Computed values

SevenNet-0 (machine-learned potential) predicts that InAuNi in Imma (remark: doubtful: it relaxed to a cell whose proportions differ from the given one's by over 8%; without LO-TO splitting) has a highest Γ-point phonon frequency of 253 cm-1.
DFT-LDA gives Cd2Ni3Pt3 in Pmmm a calculated energy band gap of 0.0 eV.
MACE-MPA-0+D3(BJ) (machine-learned potential) predicts that C3H5ClN2S in P21/c (remark: doubtful: it relaxed to a cell whose proportions differ from the given one's by over 8%; without LO-TO splitting) has a highest Γ-point phonon frequency of 3243 cm-1.
PET-OMat-S (machine-learned potential) gives Bi4Au4Ca in I4/m a formation energy from the elements of -0.2 eV/atom.
r2SCAN+SOC gives Nb3Mo5 in P4/mmm a volume of 16 Å3/atom.
DFT (PBEsol) gives In4AgCo2Ti4 in P2/m a formation energy from the elements of -0.3 eV/atom.
mBEEF gives Mg4CrSTe4 in I-4 a largest local magnetic moment (spin contribution) of 3.829 μB.
rVV10 gives PSe2 in R-3m a density of states N(E) averaged over approximately E_F ± 0.2 eV of 0.488 states/eV per atom.
EAM (force field) gives Au5Cu3 in I4mm a lowest zone-centre optic mode frequency (negative when imaginary) of 67.45 cm-1.
DFT (PBEsol) predicts that PdF3 in R-3c has a density of states N(E) averaged over approximately E_F ± 0.2 eV of 0.720 states/eV per atom.
HSE06 hybrid DFT gives Ir4Fe5 in I4/mmm (remark: not the ground state; doubtful: it includes the strain energy of another functional's geometry) a formation energy from the elements of 0.0 eV/atom.
SevenNet-l3i5 (machine-learned potential) gives MoNb2Si3Ge3 in C2 a bulk modulus B of 144 GPa.
rVV10 predicts that MoWNbS6 in P3m1 has a lowest zone-centre optic mode frequency (negative when imaginary) of 23.32 cm-1.
PET-OMat-S (machine-learned potential) gives Zr6FeCd5 in Immm a formation energy from the elements of -0.1 eV/atom.
r2SCAN meta-GGA gives Al4NiCoRu2 in P4mm (remark: doubtful: the cells may be in different spin or electronic states, so their differences needn't come from the stated change) a lattice parameter c of 11.52 angstrom.
HSE06 hybrid DFT gives Sc2GeO4 in Fd-3m (at 4 GPa) a calculated energy band gap of 3.1 eV.